Computed values

Ru adatom on Si-precovered Ru(0001) (15.7 Si/nm²), slab area 1.02 × 10⁻¹⁴ cm² per cell / r²SCAN+rVV10//rev-vdW-DF2 (remark: the same calculation in rev-vdW-DF2 missed its lab check on clean surfaces; the layer is metastable) / formation energy (against Ru(s)) 0.00 eV / change in adsorption energy from the clean surface (positive if weaker) -1.37 eV
Mo((CH3)3CN)2(N(CH3)2) adsorbed on Mo(321) / optB88-vdW//rev-vdW-DF2 (remark: the same calculation in rev-vdW-DF2 missed its lab check) / formation energy (against Mo(s), CH4(g), NH3(g) and H2(g)) 3.01 eV
N occupying the oxygen site in underdense a-InGaZnO4 (ρ = 5.53 g cm⁻³), Fermi level at the conduction band edge, reference states ½N2 and ½O2, oxygen site with original nearest neighbors Ga (1.88 Å) and Zn (1.96, 2.03, 2.12 Å) / HISS (remark: a learned potential made the glass; not checked against measurements, and a related check on crystals missed; a single hole may be bound too weakly; one site in one model; includes a lasting rearrangement of the glass) / formation energy (charge 0) 4.72 eV
flake-C10 adsorbed on Rh(211), flake-C10: two fused rings of six bare carbon atoms / optB88-vdW//rev-vdW-DF2 (remark: the same calculation in rev-vdW-DF2 missed its lab check) / formation energy (against CH4(g) and H2(g)) 16.33 eV
CH3N(C)CH2CHNC/CoAl(110) with mixed Al/Co termination / r²SCAN+rVV10//rev-vdW-DF2 (remark: the same calculation in rev-vdW-DF2 missed its lab check; the slab's lower magnetic state isn't used) / formation energy (against CH4(g), NH3(g) and H2(g)) 6.33 eV
CH3C(CH)O adsorbed on the Ir(211) surface / optB88-vdW//rev-vdW-DF2 (remark: the same calculation in rev-vdW-DF2 missed its lab check) / formation energy (against CH4(g), H2O(g) and H2(g)) 1.75 eV